{"compound": "adsorbed HCOOH on Ir(211) with preadsorbed F at 12.8 atoms/nm²", "system": "supercell area of 1.09 nm²", "method": "rev-vdW-DF2", "shortest O-Ir distance (adsorbate O, surface Ir) [Å]": 2.04, "longest O–C bond in the adsorbed species [Å]": 1.28, "adsorbate C–H bond length [Å]": 1.10, "adsorbate O–H bond length [Å]": 1.03}